| formula | case | method | contribution of scandium 3d atomic orbitals to the molecular orbital holding the excess electron in the relaxed anion [%] | contribution of scandium 4s atomic orbitals to the molecular orbital holding the excess electron in the relaxed anion [%] | fraction of the excess-electron orbital not spanned by the occupied free-atom shells at the anion equilibrium geometry [%] | r$_{rms}$ of the extra electron's orbital in the relaxed anion [Å] |
|---|---|---|---|---|---|---|
| gaseous ScH2(NH2) | name: amidodihydridoscandium | ωB97M-V//ωB97X-D3(BJ) | 45 | 26 | 27 | 2.1 |
| gaseous ScMe3 | name: trimethylscandium | ωB97M-V//ωB97X-D3(BJ) | 35 | 32 | 27 | 2.5 |
| gaseous ScI2(OH) | name: hydroxodiiodoscandium | ωB97M-V//ωB97X-D3(BJ) | 60 | 22 | 17 | 1.6 |